Calculated properties

We ran PET-OMat-S (machine-learned potential) on MgPb2Sn2S5 (R3m) (remark: without LO-TO splitting) and found that its ω_max(Γ) is 278 cm-1. We ran SevenNet-l3i5 (machine-learned potential) on the strontium lanthanum lead oxide SrLa2PbO6 (R-3, rhombohedral) (remark: without LO-TO splitting) and found that its ω_max(Γ) is 526 cm-1.